At the r2SCAN with a full core hole level, a random O atom in amorphous In-Ga-Zn oxide (In:Ga:Zn = 3:1:1) (defect-free) (remark: such values missed their lab check; a learned potential made the glass) shows a 1σ spread of the O K-edge absorption centroid over 32 sites of 0.23 eV, a center of gravity of the O K-edge absorption between 528 and 548 eV, averaged over the 8 sites with 2 In and 1 Ga nearest neighbors (1 eV broadening, calibrated against the experimental ZnO peak) of 538.42 eV, a 3-site mean of the normalised first moment M_1/M_0 of the O K-edge XAS for absorbers bonded to 2 In, 1 Ga and 1 Zn (528–548 eV integration window, 1 eV broadening, calibrated against the measured ZnO peak) of 538.60 eV, a normalized first moment of the O K-edge absorption spectrum over 528–548 eV (1 eV broadening, calibrated to the measured ZnO peak, 5-site average for O bound to 3 In) of 538.16 eV, a center of gravity of the O K-edge absorption between 528 and 548 eV, averaged over the 7 sites with 3 In and 1 Ga nearest neighbors (1 eV broadening, calibrated against the experimental ZnO peak) of 538.44 eV and a normalized first moment of the O K-edge absorption spectrum over 528–548 eV (1 eV broadening, calibrated to the measured ZnO peak, 4-site average for O bound to 4 In) of 538.32 eV.